Q: What does r2SCAN+rVV10 give for Ba6AsP2Cl3 (C2/m)?
A: The electron occupation of the 3p subshell per phosphorus atom is 5.0, the occupied P 3p band centre relative to the VBM is -0.38 eV, the electron occupation of the 3p subshell per chlorine atom is 5.8 and the occupied Cl 3p band centre relative to the VBM is -4.62 eV.

Task: estimate the DFT (r2SCAN) result for Zr4Ni7Ge6 (Im-3m).
Answer: optical dielectric constant (real part, 633 nm) 4.1 and ε″(633 nm) 21